formula; symmetry; method; small-sphere absorption in water over the 400–700 nm range [μm²/μm³]; small-sphere absorption in water over the 700–1350 nm range [μm²/μm³]
TiTeS; P21/m; r2SCAN+rVV10; 17; 5.7
ordered Ta2.5Nb0.5C2; C2/m, #12; r2SCAN; 12; 4.4
ErAu3Al7; R-3c, #167; r2SCAN; 9.6; 3.4
LaMg14Al; P-6m2, #187; r2SCAN; 8.5; 2.0
FeNiIr4Ga2; P4/mmm; r2SCAN; 10; 3.5
MgTaRu2; P4/mmm; r2SCAN; 9.1; 7.9
Sc6Zn23Si; Fm-3m, #225; r2SCAN; 14; 4.8
CuAuZn; I4mm, #107; r2SCAN; 30; 1.4
SrMg2Sn2; P2_1/m, #11; r2SCAN; 9.6; 4.9
Zr2Cu3AuAl2; P3m1, #156; r2SCAN; 12; 4.9
Pt5InSb; P4/mmm, #123; r2SCAN; 14; 2.6
La2Pt3AgGe4; P-4m2, #115; r2SCAN; 20; 7.5